DFT-PBEsol predicts that Al on Ge's site next to interstitial F in diamond-cubic Ge [Fd-3m] (at the measured lattice, charge 0, C1 but nearly Cs symmetry) (remark: the cell may be too small) has a bond length Al-F (at the defect, 64-site cell, one k-point) of 1.768 Å.